{"compound": "[Al(NO3)(H2O)5]²⁺ in aqueous solution", "system": "octahedral, singlet, ligand bound by 1 O; ligand, in any protonation state: nitrate", "method": "B3LYP-D4/C-PCM with no outer waters", "distance between aluminum and the coordinating oxygen of the ligand [Å]": 1.908, "shortest aluminum–water bond length [Å]": 1.892, "max. aluminum–water bond length r(Al–Ow) [Å]": 1.911}